antipolar Pbca Hf0.5Zr0.5O2 co-doped with 6.25% Al and 3.12% Ce on the cation sublattice and charge-compensated by 1.56% vacancies on the O sublattice, stress-free, one quasi-random Zr15Hf14Al2CeO63 cell / r²SCAN+rVV10 (remark: not checked against measurements) / energy difference from the polar Pca2_1 phase, E − E(Pca2_1): -9.2 meV per formula unit